Ta2Ti3C5 (space group Immm), (010) surface, 8.7 Å film by MS0 => WF 3.73 eV
Ti₅Te₄ (space group I4/m), (101) slab, thickness t = 3.4 Å by vdW-DF3-opt1 => WF 4.48 eV
BiAs₃ (space group R3̄m), (0001) slab, thickness t = 11.0 Å by DFT-LDA (remark: doubtful) => WF 4.61 eV
CoPt (space group P4/nmm), (100) slab, thickness t = 10.7 Å by DFT (PBEsol) => WF 4.89 eV
Ge₃Te₄ (space group R3̄m), two-dimensional crystal, layer number N = 1 by rVV10 => WF 5.07 eV
Ti₅Ga₃ (space group I4/mcm), (101) slab, thickness t = 8.9 Å by r2SCAN meta-GGA => WF 3.99 eV
ZrRhCuSi2 (space group I-4m2), (100) surface, 5.6 Å film by r2SCAN meta-GGA => WF 4.46 eV
W₂IrRh (space group P4/mmm), (110) slab, thickness t = 7.7 Å by r2SCAN meta-GGA => WF 4.76 eV
ScMoC₂, thin film exposing the (112̄0) face, film thickness ~8 Å, plane indexed on the ordered lattice, Hf replacing the outermost Sc atoms by DFT (PBEsol) => WF 3.98 eV
RuNi₂Cu (space group P6̄m2), (112̄0) slab, thickness t = 7.7 Å by HSE06 hybrid DFT => WF 4.58 eV
MnFeAl2, (110) film, about 8 Å thick by HSE06 hybrid DFT (remark: doubtful) => WF 4.64 eV
Ti₃AgS₆ (space group R3̄), (112̄0) slab, thickness t = 11.7 Å by r2SCAN meta-GGA => WF 5.45 eV
CoPt₂Ge₄ (space group C2/m), (110) slab, thickness t = 9.5 Å by r2SCAN meta-GGA => WF 4.67 eV
Y₅Sc₄Rh₄ (space group I4/m), (110) slab, thickness t = 8.3 Å by HISS => WF 2.96 eV
BaCaSn, thin film exposing the (001) face, ≈10 Å thick, Ba → Pd substitution at the outermost Ba sites by HSE06 hybrid DFT (remark: doubtful: this k-mesh is coarse for a metal) => WF 3.31 eV
CaPdZnGa (space group R3m), (112̄0) slab, thickness t = 6.5 Å by DFT (PBEsol) => WF 3.35 eV
RhNiAl₂, thin film exposing the (110) face, thickness: approx. 12 Å by HSE06 hybrid DFT => WF 4.91 eV
GdPdBi, thin film exposing the (110) face, ≈12 Å thick, Gd → Y substitution at the outermost Gd sites by HSE12s => WF 3.63 eV
RuCo₃Cu (space group R3m), (112̄0) slab, thickness t = 7.6 Å by DFT (PBEsol) => WF 4.51 eV
Zr₄PdAu (space group P4/mmm), (110) slab, thickness t = 9.3 Å by DFT (PBEsol) => WF 3.81 eV
ZrAu₂, thin film exposing the (110) face, ≈10 Å thick, Au → Cd substitution at the outermost Au sites by WC => WF 4.23 eV
NiAu₄ (space group I4/m), (110) slab, thickness t = 4.5 Å by mBEEF => WF 5.42 eV
Al₂S₃, substitutional Sn impurity at the Al site (6-fold site) in a sheet, 1 of 8 replaced by HSE06 hybrid DFT (remark: doubtful) => WF 5.06 eV
Nb₅S₂ (space group I4/mmm), (110) slab, thickness t = 11.8 Å by DFT (PBEsol) => WF 4.19 eV